Computed values

[r²SCAN] orthorhombic Ga3V12Ge (Pmmm): magnetisation = 0.30 T, spin polarisation at Fermi level = -30 %